First-principles data

| crystal | symmetry | system | method | result |
|---|---|---|---|---|
| rhombohedral NiIrCa2 | No. 160 | constrained to the Sr2IrNi lattice | r2SCAN+D3(BJ) | N(E) within ~0.2 eV of E_F 1.046 states/eV per atom; avg. Fermi velocity v_F 2.305 10⁵ m/s |
| rhombohedral MoGeO2 | No. 166 | - | HSE | cell volume per atom 11.6 Å^3/atom |
| BaSn3Pd | I4mm | - | LDA (VWN) | N(E) within ~0.2 eV of E_F 0.357 states/eV per atom |
| Rb2SeF6 | Fm-3m | - | LDA | cell volume per atom 15.2 Å^3/atom |
| orthorhombic NiGe | - | under uniaxial strain of -2% in the [001] direction | LDA | N(E) within ~0.2 eV of E_F 0.270 states/eV per atom; strain-induced change in total energy 2.149 meV atom⁻¹; σ (uniaxial, tension positive) -2.704 GPa |
| monoclinic AgCu3Ba2O4 | No. 12 | - | GGA-PBEsol | lowest zone-centre optic mode frequency (negative when imaginary) 25.90 cm^-1 |
| tetragonal PtNb | No. 129 | - | HSE | lowest zone-centre optic mode frequency (negative when imaginary) 71.15 cm^-1 |
| monoclinic Ga3Al3InP4Sb3 | No. 8 | under biaxial strain of -1.5% in the (001) plane | r²SCAN | strain-induced change in total energy 4.509 meV atom⁻¹; mean in-plane normal stress in the tension-positive convention -2.000 GPa |
| tetragonal NiLaSc2 | No. 99 | - | r²SCAN | formation energy from the elements -0.10 eV per atom |
| monoclinic AlHg2AgSe2S2 | No. 8 | - | HSE | calculated band gap E_g 0.93 eV |
| ZnAl2SeTe3 | P1 | -1.5% uniaxial strain along [001] | r2SCAN+SOC | strain-induced change in total energy 1.220 meV atom⁻¹; σ (uniaxial, tension positive) -0.883 GPa |
| ZnAl2Te4 | I-4 | - | GGA-PBEsol | calculated lowest direct bandgap 1.685 eV |